Calculated properties

Ti solute at the fcc Rh Σ3 (112)[1-10] STGB, substituting for Rh, 5.65 solute atoms per nm² by r2SCAN meta-GGA -> minimum Ti-Rh internuclear distance 2.61 Å, shortest titanium-titanium distance 2.69 Å, Q_Bader of solute Ti 1.44 e, expansion normal to the boundary relative to the clean boundary 0.03 Å